crystal; case; functional; remark; result
β-Si3N4(0001) with 6.0 OH and 6.0 NH per nm², carrying the product of O-H* + Mo(PhEt)2 → O-Mo(PhEt)(PhEt·H)*; reaction Mo(PhEt)(PhEt·H)* + H2 → MoH(PhEt)(PhEt·H)* + H* (with that H on an atom that held the fragment), 1.50 nm² cell, gas at 10 Pa; transition-state theory on rev-vdW-DF2//r2SCAN+rVV10; "not checked against measurements; a lower path may exist; the reference surface relaxed to a lower form; the slab has a lower form; the surface rearranged as it relaxed"; "Arrhenius activation energy of the reaction from the adsorbed state at 250 °C 0.89 eV; log10 of the rate constant from the adsorbed state in s⁻¹ at 250 °C 2.2; log10 of the one-way (forward) rate per site in s⁻¹ at 250 °C, with no reverse reaction -5.5"
bare (110) face of tungsten; "reaction C8H20NSi* → CH2* + C7H18NSi* at a full inhibitor layer of (tert-butyl)(dimethylamino)dimethylsilane (bound by SiMe2(tBu)(NMe2) → SiC8H20N* + ½ H2; 2.0 per nm²), 1.48 nm² of surface per supercell"; transition-state theory on r2SCAN+rVV10; "this method missed its lab check on layers' densities and losses; the products may lie far above their lowest places; with estimated vibrations"; log10 of the reverse rate constant in s⁻¹ at 250 °C 6.9
disordered RuO2 adlayer on Ru(0001) with surface OH coverage of 3.8 per nm² (model of native RuOx on Ru); reaction O-H* + HfCp2Cl2 → O-Hf(C5H5)2Cl* + HCl (HfCp2Cl2 = dichlorobis(cyclopentadienyl)hafnium), A = 1.57 nm², P = 10 Pa; transition-state theory on optB88-vdW//r2SCAN+rVV10; "r2SCAN+rVV10 missed its lab check on sticking probabilities; a lower path may exist; includes a rearrangement of the surface; its electronic state is in doubt; one patch of a glass that a learned potential made"; "Arrhenius activation energy of the reaction from the adsorbed state at 250 °C 0.57 eV; log10 of the rate constant from the adsorbed state in s⁻¹ at 250 °C 7.6"
Si(100)-(2×1), with one OH and one H on each dimer, and every OH on the same side of the row; "reaction O-H* + Ru(tmm)(CO)3 → O-Ru(CO)3(tmm·H)* (Ru(tmm)(CO)3 = tricarbonyl(trimethylenemethane)ruthenium) at a full inhibitor layer of (dimethylamino)trimethylsilane (bound by SiMe3(NMe2) + H* → SiC3H9* + C2H7N; 3.4 per nm²), less one molecule per cell,, 1.18 nm² cell"; r2SCAN+rVV10; not checked against measurements; "saddle-point energy relative to the isolated reactants 0.88 eV; ΔE‡ (from the adsorbed state) 1.63 eV; inhibitor-induced shift in transition-state energy (inhibited minus uninhibited surface, each at its best site) 0.42 eV; ΔE_rxn (separated reactants → adsorbed products) 0.12 eV"